Computed values

## gas-phase dissociation SiCl2(PMe3) → SiCl(PMe3) + Cl
CCSD(T)//ωB97X-D3(BJ) results
remark: not checked against measurements
D_0: 4.19 eV

## unimolecular gas-phase decomposition of W(NH₃) to W + NH₃
CCSD(T)//ωB97X-D3(BJ) results
remark: not checked against measurements; a ground state's spin is unsure
D_0: 1.05 eV

## gas-phase dissociation Mg(NH2)(NEtMe) → Mg(NH2) + NEtMe
r²SCAN-D4//ωB97X-D3(BJ) results
remark: not checked against measurements
D_0: 2.68 eV

## gas-phase SnClI fragmenting into SnI and atomic chlorine
ωB97M-V//ωB97X-D3(BJ) results
remark: not checked against measurements
D_0: 3.81 eV

## gas-phase dissociation AlBr3(NCMe) → AlBr3 + MeCN, NCMe: acetonitrile
B2GP-PLYP-D3(BJ)//ωB97X-D3(BJ) results
remark: not checked against measurements
D_0: 1.22 eV

## gas-phase dissociation InCl3(OMe2) → InCl3 + Me2O
ωB97M-V//ωB97X-D3(BJ) results
remark: not checked against measurements
D_0: 1.04 eV

## gas-phase dissociation Rh(Me-amd)(cod) → Rh(cod) + Me-amd, Me-amd: N,N'-dimethylacetamidinato, cod: 1,5-cyclooctadiene
PBE0-D3(BJ)//ωB97X-D3(BJ) results
remark: not checked against measurements
D_0: 3.73 eV

## gas-phase GeCl(NH₂)₂ fragmenting into Ge(NH₂)₂ and atomic chlorine
CCSD(T)//ωB97X-D3(BJ) results
remark: not checked against measurements
D_0: 1.96 eV

## removal of C₂H₄ from gaseous WCl₅(C₂H₄) to leave WCl₅
r²SCAN-D4//ωB97X-D3(BJ) results
remark: not checked against measurements
D_0: 0.34 eV

## gas-phase dissociation TiCl3(NHMe) → TiCl2(NHMe) + Cl
ωB97M-V//ωB97X-D3(BJ) results
remark: not checked against measurements
D_0: 3.90 eV

## removal of NH₂ from gaseous HfF₃(NH₂) to leave HfF₃
PBE0-D3(BJ)//ωB97X-D3(BJ) results
remark: not checked against measurements
D_0: 4.51 eV

## gas-phase SiH₂F₂ fragmenting into SiHF₂ and atomic hydrogen
CCSD(T)//ωB97X-D3(BJ) results
remark: not checked against measurements
D_0: 4.11 eV

## removal of OH from gaseous TeO₂(OH)₂ to leave TeO₂(OH)
CCSD(T)//ωB97X-D3(BJ) results
remark: not checked against measurements
D_0: 3.00 eV

## gas-phase GaCl₃(OH₂) fragmenting into GaCl₂(OH₂) and atomic chlorine
ωB97M-V//ωB97X-D3(BJ) results
remark: not checked against measurements
D_0: 4.31 eV

## gas-phase dissociation ZnMe(dmae) → ZnMe + dmae, dmae: 2-dimethylaminoethoxo
PBE0-D3(BJ)//ωB97X-D3(BJ) results
remark: not checked against measurements
D_0: 3.93 eV

## the gas-phase dissociation ZrOBr → ZrO + Br
B2GP-PLYP-D3(BJ)//ωB97X-D3(BJ) results
remark: not checked against measurements; a ground state's spin is unsure
D_0: 4.24 eV

## the gas-phase dissociation ScCl2(NCO) → ScCl2 + NCO
ωB97M-V//ωB97X-D3(BJ) results
remark: not checked against measurements; unsure, as CCSD(T) disagrees
D_0: 5.13 eV

## the gas-phase dissociation NEt3 → CH3CH2N(CH2)CH2CH3 + CH3, parent molecule: triethylamine
PBE0-D3(BJ)//ωB97X-D3(BJ) results
remark: not checked against measurements
D_0: 3.24 eV

## gas-phase CHF₂OCH₃ fragmenting into CH₃OCHF and atomic fluorine, parent molecule: difluoromethyl methyl ether
r²SCAN-D4//ωB97X-D3(BJ) results
remark: not checked against measurements
D_0: 5.17 eV

## removal of CO from gaseous Pt(CO)₂ to leave Pt(CO)
r²SCAN-D4//ωB97X-D3(BJ) results
remark: not checked against measurements
D_0: 2.29 eV

## gas-phase dissociation SiH2Me2 → SiHMe2 + H
PBE0-D3(BJ)//ωB97X-D3(BJ) results
remark: not checked against measurements
D_0: 3.77 eV

## removal of NSi₂H₆ from gaseous SiH(NSi₂H₆) to leave SiH
ωB97M-V//ωB97X-D3(BJ) results
remark: not checked against measurements
D_0: 4.68 eV

## the gas-phase dissociation Ti(OMe)4(OH2) → Ti(OMe)3(OH2) + OCH3
ωB97M-V//ωB97X-D3(BJ) results
remark: not checked against measurements
D_0: 3.73 eV

## the gas-phase dissociation Si(OMe)(OEt) → Si(OEt) + OCH3
B2GP-PLYP-D3(BJ)//ωB97X-D3(BJ) results
remark: not checked against measurements
D_0: 4.74 eV